{"formula": "CaCo2Ge2", "sg": "I4/mmm", "case": "(001) surface, ending in half a plane of Ca over Ge", "xc": "DFT-r2SCAN", "direction-averaged surface stress (tensile positive) [N/m]": 0.4}
{"formula": "YB₂C₂(101)", "sg": "P4/mbm", "case": "terminated by half a plane of Y, with BC beneath", "xc": "DFT-r2SCAN", "direction-averaged surface stress (tensile positive) [N/m]": 1.6}
{"formula": "covellite CuS", "sg": "P63/mmc", "case": "(10-10) surface, ending in Cu (out of Cu3S) over Cu2S (out of Cu3S) and 4 S", "xc": "DFT-r2SCAN", "direction-averaged surface stress (tensile positive) [N/m]": 0.2}
{"formula": "CaC₂(310)", "sg": "I4/mmm", "case": "terminated by half a plane of CaC₂, with CaC₂ beneath", "xc": "DFT-r2SCAN", "direction-averaged surface stress (tensile positive) [N/m]": 0.6}
{"formula": "Pt2CuIn", "sg": "P4/mmm", "case": "(111) surface, ending in Pt2CuIn over Pt2CuIn", "xc": "DFT-r2SCAN", "direction-averaged surface stress (tensile positive) [N/m]": 3.1}
{"formula": "La₅Ge₂C₂(100)", "sg": "Pbam", "case": "La-terminated, with La and GeC beneath", "xc": "DFT-r2SCAN", "direction-averaged surface stress (tensile positive) [N/m]": 1.5}
{"formula": "PdYSi(021)", "sg": "Pmmn", "case": "Y₄Pd₂Si₂-terminated, with Pd beneath", "xc": "DFT-r2SCAN", "direction-averaged surface stress (tensile positive) [N/m]": 1.3}
{"formula": "Sc3AsSe2", "sg": "Immm", "case": "(001) surface, ending in Se over Sc", "xc": "DFT-r2SCAN", "direction-averaged surface stress (tensile positive) [N/m]": 1.0}
{"formula": "CoW₂B₂(011)", "sg": "Immm", "case": "terminated by half a plane of Co, with WB beneath", "xc": "DFT-r2SCAN", "direction-averaged surface stress (tensile positive) [N/m]": 4.2}
{"formula": "RbTbSe2", "sg": "R-3m", "case": "(0001) surface, ending in half a plane of Rb over Se", "xc": "r2SCAN+rVV10", "remark": "The ionisation energy lies outside the usual range, so it may be wrong", "direction-averaged surface stress (tensile positive) [N/m]": 0.0}
{"formula": "SnCuF₆(010)", "sg": "P1̄", "case": "F-terminated, with 2 F beneath", "xc": "DFT-r2SCAN", "direction-averaged surface stress (tensile positive) [N/m]": 0.2}
{"formula": "LiSi₂B(001)", "sg": "P4₂/nmc", "case": "Li-terminated, with Si beneath", "xc": "DFT-r2SCAN", "direction-averaged surface stress (tensile positive) [N/m]": -0.2}
{"formula": "RuNb(101)", "sg": "P4/mmm", "case": "RuNb-terminated, with RuNb beneath", "xc": "DFT-r2SCAN", "direction-averaged surface stress (tensile positive) [N/m]": 3.5}
{"formula": "NiZr₂As₂(101̄0)", "sg": "P6₃/mmc", "case": "terminated by As (out of Zr₂As), with 2 Zr (out of Zr₂As) and Ni₂As₂ beneath", "xc": "DFT-r2SCAN", "direction-averaged surface stress (tensile positive) [N/m]": 3.1}
{"formula": "FeTeO₃F(011)", "sg": "P2₁/c", "case": "F-terminated, with F and TeO beneath", "xc": "r2SCAN+U", "direction-averaged surface stress (tensile positive) [N/m]": 0.1}
{"formula": "PdSrAs(101̄0)", "sg": "P6₃/mmc", "case": "terminated by half a plane of Sr, with PdAs beneath", "xc": "DFT-r2SCAN", "direction-averaged surface stress (tensile positive) [N/m]": -0.1}